Computed values

The S_O defect (site 8 of 9) in Ba₂Ru₇O₁₈ [P1̄, no. 2] (substitution level 1/18) was studied in r²SCAN+D3(BJ)-ATM (remark: doubtful), where its DOS near EF (about ±0.4 eV) equals 0.358 states/eV per atom, its spin polarization around the Fermi energy equals -18.79 %, its total magnetic moment per cell equals 2.311 μB and its largest on-site spin moment equals 1.341 μB.

The Zn_Al defect (site 2 of 2) in D022 VAl₃ (substitution level 1/27) was studied in DFT-PBEsol, where its DOS near EF (about ±0.4 eV) equals 0.329 states/eV per atom.

A neutral Pd vacancy in Ca2Pd3Ga [R-3m] (24-atom cell) was studied in DFT-PBEsol, where its DOS near EF (about ±0.4 eV) equals 0.413 states/eV per atom.

Cs₂VCl₄Br₂ [I4/mmm, no. 139] was studied in DFT-r2SCAN (remark: doubtful: the run may have ended in a false, metastable or unconverged electronic or spin state), where its DOS near EF (about ±0.4 eV) equals 0.333 states/eV per atom, its spin polarization around the Fermi energy equals 98.66 % and its largest on-site spin moment equals 1.079 μB.

Au substituting for Pd (4-fold site) in La2Pd3AgP4 [C222] (1 in 9) was studied in DFT-PBEsol, where its DOS near EF (about ±0.4 eV) equals 0.329 states/eV per atom.

Ca₂Ag₄Zn₃Al [P4̄m2, no. 115] was studied in DFT-HSE06 (remark: doubtful), where its DOS near EF (about ±0.4 eV) equals 0.343 states/eV per atom.

Within mTASK, CaYSn₂ [P4/mmm, no. 123] is found to have a DOS near EF (about ±0.4 eV) of 0.449 states/eV per atom.

Within r²SCAN+SOC, Nb₂MoCu [P4/mmm, no. 123] is found to have a DOS near EF (about ±0.4 eV) of 0.734 states/eV per atom.

Co substituting for Mn in Heusler MnFe2Al [Fm-3m] (1 in 8) was studied in DFT-r2SCAN (remark: not the ground state), where its DOS near EF (about ±0.4 eV) equals 0.927 states/eV per atom, its spin polarization around the Fermi energy equals -49.41 %, its total magnetic moment per cell equals 61.35 μB and its largest on-site spin moment equals 2.814 μB.

Within r²SCAN+SOC, the neutral V_Ir defect in ordered CaIrGe₀.₅Si₀.₅ [P4mm, no. 99] (24-atom supercell) is found to have a DOS near EF (about ±0.4 eV) of 0.475 states/eV per atom.

Within DFT-HSE06, the N_C defect in Ta₃ZnC₂ [P6₃/mmc, no. 194] (substitution level 1/16) is found to have a DOS near EF (about ±0.4 eV) of 0.320 states/eV per atom.

Within DFT-r2SCAN, MnAu7 [C2/m] is found to have a DOS near EF (about ±0.4 eV) of 0.289 states/eV per atom, a spin polarization around the Fermi energy of -1.95 % and a largest on-site spin moment of 4.431 μB.

Within HSE12s, the Ni_Rh defect in YRhPt [C2/m, no. 12] (substitution level 1/12) is found to have a DOS near EF (about ±0.4 eV) of 0.609 states/eV per atom.

La3InO3 [C2/m] was studied in optPBE-vdW (remark: doubtful), where its DOS near EF (about ±0.4 eV) equals 0.308 states/eV per atom.

Ba2NiP [R3m] was studied in DFT-r2SCAN, where its DOS near EF (about ±0.4 eV) equals 0.602 states/eV per atom.

TiPd₂ [I4/mmm, no. 139] was studied in WC, where its DOS near EF (about ±0.4 eV) equals 0.656 states/eV per atom.